Zr4Se3S [I4mm, no. 107] by LAK (remark: doubtful: it includes the strain energy of another functional's geometry) → mixing enthalpy with respect to P4/nmm ZrS and P4/nmm ZrSe 13.40 meV/atom